Calculations on the (010) surface of TaNb (Cmmm) with r²SCAN yield an electron work function of 4.7 eV.
With r²SCAN, we obtain for a (31-1)-oriented surface of scandium titanium nitride Sc2Ti2N3 (C2/m, no. 12) an electron work function of 3.0 eV.
With r²SCAN, we obtain for the (021) surface of La2Ir2Ga (Cmce) an electron work function of 2.4 eV.
Calculations on a (210)-oriented surface of ThWSn2 intermetallic (Pnma, no. 62) with r2SCAN+rVV10 yield an electron work function of 4.1 eV.
Calculations on a (411)-oriented surface of alpha-pentatantalum trisilicide with r²SCAN yield an electron work function of 4.1 eV.
With r2SCAN+rVV10, we obtain for a (100)-oriented surface of Cu2SeCl (I-42d, no. 122) an electron work function of 5.9 eV.
With r²SCAN, we obtain for a (11-1)-oriented surface of Sc2Mn3Ir intermetallic (C2/m, no. 12) an electron work function of 3.8 eV.
Calculations on a (100)-oriented surface of Y6Cu2Ag intermetallic (Immm, no. 71) with r2SCAN+rVV10 yield an electron work function of 3.0 eV.
With r²SCAN, we obtain for the (20-21) surface of HfZr3N2 (P-3m1) an electron work function of 3.9 eV.
With r²SCAN, we obtain for a (114)-oriented surface of Pd4Au3Al intermetallic (I4/mmm, no. 139) an electron work function of 5.0 eV.
With r2SCAN+rVV10, we obtain for a (02-21)-oriented surface of Sc2RuZn3 intermetallic (R-3m, no. 166) an electron work function of 3.8 eV.
With r²SCAN, we obtain for a (310)-oriented surface of Ho2Tl3 intermetallic (P4/m, no. 83) an electron work function of 3.5 eV.
Calculations on a (301)-oriented surface of erbium platinum silicide ErPtSi (Pnma, no. 62) with r²SCAN yield an electron work function of 3.8 eV.
Calculations on a (10-10)-oriented surface of In2Ti4CN (P-3m1, no. 164) with r²SCAN yield an electron work function of 4.0 eV.
With r²SCAN, we obtain for a (010)-oriented surface of Sc7Ge2Te2 (Imm2, no. 44) an electron work function of 3.7 eV.
Calculations on the (001) surface of Th2Ni5B4 (C2/m) (no spin) with r²SCAN yield an electron work function of 2.9 eV.